Computed values

r2SCAN run on a-InGaZnO (In:Ga:Zn = 1:3:6), O atom (bonded to 2 In and 1 Zn; 2.70 Å from the defect) at interstitial H (charge -1; as H on metal; nearest metals Zn at 1.7 Å, In at 1.8 Å, In at 2.7 Å, Zn at 3.3 Å and In at 3.4 Å) (remark: not checked against measurements; a learned potential made the glass; usually not the lowest form at this charge; without the cell's charged background, about 0.2 eV higher per unit of positive charge; with the core hole its sign may differ) finished: initial-state O 1s binding-energy shift (relative to its element's mean in the defect-free film) = -0.62 eV, initial-state O 1s binding-energy shift (relative to the same atom without the defect) = -0.28 eV